When NaScH$_4$ (P4/mmm, No. 123) is calculated with r2SCAN+rVV10, the calculated bandgap energy is 0.00 eV.
When double perovskite Ba$_2$InSbO$_6$ is calculated with HSE, the calculated bandgap energy is 2.62 eV.